Calculated properties

r²SCAN+rVV10 run on Ag2ZnBe3Al2Te8 (P1, no. 1) finished: net spin moment = 0.00 μB per atom
DFT (PBEsol) run on Y3BiO6 (Ia-3) finished: net spin moment = 0.00 μB per atom
r2SCAN meta-GGA run on Rb4NaLi3O4 (P-42m) finished: net spin moment = 0.00 μB per atom
r²SCAN+rVV10 run on KSc32As28Te8 (P-6m2, no. 187) finished: net spin moment = 0.00 μB per atom
r2SCAN meta-GGA run on Ba2LaO3 (Immm, no. 71) finished: net spin moment = 0.00 μB per atom
r²SCAN+D4 run on HfGeSe3 (R-3, no. 148) finished: net spin moment = 0.00 μB per atom
HSE06+D3 run on Cs4Li3MgAsTe3 (C2/m, no. 12) finished: net spin moment = 0.00 μB per atom
DFT (PBEsol) run on LiTi2V3O12 (Cmcm, no. 63) finished: net spin moment = 0.00 μB per atom